{"compound": "Cu2ZnBr4", "space_group": "P-42m", "method": "PBEsol", "lowest q = 0 optical phonon frequency ν_opt (minus sign if imaginary) [cm⁻¹]": 47.81}